DFT results

Task: estimate the r2SCAN result for β-Ga2O3 (C2/m) with Se on 2.78% of the O sites (1.6×10²¹ cm⁻³) (periodic array of neutral dopants, site beside 3 Ga (1 of them tetrahedral), at the undoped r2SCAN lattice, no spin-orbit coupling) (remark: not checked against measurements).
Answer: computed mean energy of the Se p level in the gap (above the valence band edge) 0.72 eV, computed bottom of the Se p level in the gap (above the valence band edge) 0.25 eV, computed top of the Se p level in the gap (above the valence band edge) 0.90 eV, occupancy f of the Se-p gap level 100 % and share on Se of the Se p level in the gap 34 %